First-principles data

r²SCAN run on monoclinic intermetallic La2Ag2Ga (C2/m, no. 12) finished: imaginary part of the dielectric constant due to interband transitions at 3 eV = 6.9, imaginary part of the dielectric constant due to interband transitions at 5 eV = 6.6